DFT results

[N12] ordered HgSn0.5Ge0.5P2 [No. 82] (remark: without LO-TO splitting): highest optical phonon frequency at Γ = 368 cm-1
[MACE-MPA-0+D3(BJ) (machine-learned potential)] Sn2MgCaO6 [No. 44] (remark: doubtful: the cell and its end members may not have kept one structure): alloy formation enthalpy from the Imma parent compounds CaSnO3 and MgSnO3 = 12.67 meV/atom
[PET-OMat-S+D3(BJ) (machine-learned potential)] Sr6SbAs2Br3 [No. 12]: formation energy per atom = -1.66 eV per atom
[DFT (LDA)] Hg2Cd3MgSe2Te4 [No. 1] (remark: doubtful: it includes the strain energy of another functional's geometry): formation energy per atom = -0.41 eV per atom
[HSEsol+SOC] PtHf3Se8 [No. 164], +1.6% biaxial strain parallel to (0001): theoretical min. direct gap = 1.494 eV
[LDA (VWN)] CdCu2Cl4 [No. 111]: theoretical min. direct gap = 0.648 eV
[PET-MAD-S 1.6 (machine-learned potential)] Zn2MgPd9 [No. 164]: Voigt–Reuss–Hill shear modulus = 39.38 GPa, aggregate Young's modulus Y (VRH) = 108.0 GPa, highest phonon frequency at q = 0 for the cell used in the calculation = 265.5 cm-1, alloy formation enthalpy from the Pm-3m parent compounds Pd3Zn and Pd3Mg = 5.348 meV/atom, Hill-averaged Poisson ratio = 0.371, polycrystalline longitudinal elastic wave velocity vl = 4.281 km s⁻¹
[DFT (PBEsol)] Ca2SrI6 [No. 174]: average electronic part of the relative permittivity = 5.234, orientationally averaged refractive index in the long-wavelength limit = 2.288, linear birefringence (e-ray index minus o-ray index) = -0.033